At the revPBE+D3(BJ) level, Sb4As2PNF2 (Cm) (remark: doubtful: the cell and its end members may not have kept one structure) shows a formation energy referenced to the C2/m phases of Sb2AsPF and Sb2AsNF of 33.87 meV per atom.